Calculated properties

With HSE12s, we obtain for Na2Ag2Al (space group Immm) a lowest optical phonon at the zone centre (negative if imaginary) of 58.06 cm⁻¹.
Calculations on HgGeS (space group No. 156) with optB86b-vdW yield a lowest optical phonon at the zone centre (negative if imaginary) of 25.18 cm⁻¹.
With GGA-PBEsol, we obtain for NiSn2 (space group I4/mcm) a density of states within about 0.4 eV of the Fermi level of 0.464 states/eV per atom and a highest zone-centre vibration of the computed cell of 185.2 cm⁻¹.
With HSE06 hybrid DFT, we obtain for Ra2Be4As3P (space group Amm2) a density of 6.179 g/cm³, a mean distance to the nearest neighbour of 2.508 Å, a lattice constant a of 5.476 Å, a lattice constant b of 5.475 Å, a lattice constant c of 13.34 Å and a mean distance from P to its 4 nearest neighbours of 2.250 Å.
With r2SCAN meta-GGA, we obtain for AuBiOTe (space group Cmme) a volume of 21.8 Å³ per atom.
With GGA-PBEsol, we obtain for SrCaAuSb (space group No. 216) (+0.75% [100] uniaxial strain) a volume of 27.3 Å³ per atom.
Calculations on PtIr3Ge2Si2 (space group No. 38) with GGA-PBEsol yield a density of states within about 0.2 eV of the Fermi level of 0.480 states/eV per atom, a shear modulus (Hill average) of 71.50 GPa, a Young's modulus (Hill average) of 193.5 GPa, a Poisson's ratio (Hill average) of 0.353, a longitudinal speed of sound in a polycrystal of 4.721 km/s and a transverse speed of sound in a polycrystal of 2.247 km/s.
Calculations on LuZr3Al8 (space group P3m1) with GGA-PBEsol yield a volume of 17.7 Å³ per atom.
Calculations on Cr4Mg (space group No. 87) with RPA@r2SCAN yield an energy of formation of 0.30 eV per atom.
Calculations on W2Ti2GeSi7 (space group No. 99) with r2SCAN meta-GGA yield a resistivity at 300 K of 19.1 μΩ cm.
Calculations on AgAlO2 (space group I-42d) with HSE06 hybrid DFT (remark: doubtful: it includes the strain energy of another functional's geometry) yield an energy of formation of -2.02 eV per atom.
Calculations on 2H-BaNiO3 (space group P63/mmc) (+1.5% biaxial strain in the (10-10) plane) with DFT-LDA yield a calculated smallest direct gap of 1.132 eV.
Calculations on ordered SnSe1.5S0.5 (space group No. 5) with r2SCAN meta-GGA yield a mean electronic relative permittivity of 5.934 and a long-wavelength refractive index (mean over directions) of 2.436.
With GGA-PBEsol, we obtain for CaAlIn (space group No. 139) an elastic constant C33 of 85.60 GPa, an elastic constant C44 of 21.12 GPa, a Drude plasma energy (mean over directions) of 4.596 eV, a Drude plasma energy (in the basal plane) of 4.974 eV, a Drude plasma energy (along c) of 3.727 eV and a resistivity times mean free path, ρλ (mean over directions) of 16.21 10⁻¹⁶ Ω m².
Calculations on Li3PTeSe3 (space group No. 8) ((100) in-plane biaxial strain of -0.75%) with r2SCAN meta-GGA (remark: without LO-TO splitting) yield a top optical phonon of 429 cm⁻¹.
Calculations on CaCu2Zn3 (space group No. 191) with GGA-PBEsol yield a volume of 15.8 Å³ per atom.
Calculations on Ba2Ga3Si (space group No. 191) ((11-20) in-plane biaxial strain of -3%) with HISS yield a density of states within about 0.4 eV of the Fermi level of 0.351 states/eV per atom, an energy relative to the unstrained cell of 19.44 meV/atom and a mean in-plane stress, positive in tension of -3.864 GPa.
Calculations on TaFePtPd (space group No. 119) ((001) in-plane biaxial strain of -1%) with EAM (force field) (remark: doubtful: it relaxed to a cell whose proportions differ from the given one's by over 8%) yield a volume of 14.5 Å³ per atom.
Calculations on La2Ni2Ga (space group No. 71) with HSE06 hybrid DFT (remark: doubtful: it includes the strain energy of another functional's geometry) yield an energy of formation of -0.47 eV per atom.
Calculations on CsPN2 (space group No. 227) with PET-MAD-S 1.6 (machine-learned potential) yield a volume of 13.9 Å³ per atom.
Calculations on Rh5Cu (space group No. 123) (at a pressure of 8 GPa) with PET-OMat-S (machine-learned potential) yield a lowest optical phonon at the zone centre (negative if imaginary) of 95.75 cm⁻¹.
Calculations on PtNiCuAl3 (space group No. 99) with DFT-LDA yield a density of states within about 0.2 eV of the Fermi level of 0.293 states/eV per atom.
Calculations on TiRe2Mo (space group No. 225) with r2SCAN meta-GGA yield a volume of 15.1 Å³ per atom.
With optPBE-vdW, we obtain for CaYSeS (space group R3m) (remark: without LO-TO splitting) a top optical phonon of 268 cm⁻¹.